iridium interstitial in amorphous AlN, charge +3, mean over cells' lowest sites | DFT (r2SCAN) (remark: this method missed its lab check; a learned potential made the glass; charge or spin leaves the guest in some cells) | nearest-neighbor distance of Ir: 1.95 Å
interstitial Ir atom in a-SiOₓ (x = 1.75), charge +3, mean over cells' lowest sites | DFT (r2SCAN) (remark: this method missed its lab check; the glass is a bond-switching model) | nearest-neighbor distance of Ir: 2.21 Å
iridium interstitial in amorphous La2O3, charge -1, mean over cells' lowest sites | DFT (r2SCAN) (remark: this method missed its lab check; a learned potential made the glass; charge or spin leaves the guest in some cells; an electronic state is unsure) | nearest-neighbor distance of Ir: 2.05 Å